DFT results

Crystal	Space group	Method	Result
Tb5S7	C2/m	r²SCAN	(ρλ)_max (worst transport axis) 285 ×10⁻¹⁶ Ω m²
orthorhombic Y$_3$Ag$_4$Ga$_4$	#71	r²SCAN	(ρλ)_max (worst transport axis) 43.7 ×10⁻¹⁶ Ω m²
orthorhombic CuAu$_3$Al$_2$	#74	r²SCAN	(ρλ)_max (worst transport axis) 12.0 ×10⁻¹⁶ Ω m²
orthorhombic Y$_3$Ag$_2$Ga$_9$	#71	r²SCAN	(ρλ)_max (worst transport axis) 20.5 ×10⁻¹⁶ Ω m²
monoclinic Ca$_3$Ag$_4$Zn$_4$	#12	r²SCAN	(ρλ)_max (worst transport axis) 18.2 ×10⁻¹⁶ Ω m²
hexagonal Y$_3$Pt$_2$Zn$_3$	#189	r²SCAN	(ρλ)_max (worst transport axis) 27.8 ×10⁻¹⁶ Ω m²
tetragonal ScRhGa$_5$	#123	r²SCAN	(ρλ)_max (worst transport axis) 19.7 ×10⁻¹⁶ Ω m²
tetragonal Mn$_3$CuAl$_4$	#123	r²SCAN	(ρλ)_max (worst transport axis) 19.6 ×10⁻¹⁶ Ω m²
orthorhombic CuAuSe$_3$	#62	r²SCAN	(ρλ)_max (worst transport axis) 195 ×10⁻¹⁶ Ω m²
monoclinic Sc$_6$GeTe$_3$Se$_2$	#12	r²SCAN	(ρλ)_max (worst transport axis) 37.7 ×10⁻¹⁶ Ω m²
tetragonal Nb$_2$VRh$_9$	#123	r²SCAN	(ρλ)_max (worst transport axis) 12.5 ×10⁻¹⁶ Ω m²
tetragonal Y$_5$In$_2$Ge	#140	r²SCAN	(ρλ)_max (worst transport axis) 43.3 ×10⁻¹⁶ Ω m²; degree of transport spin polarisation 19 %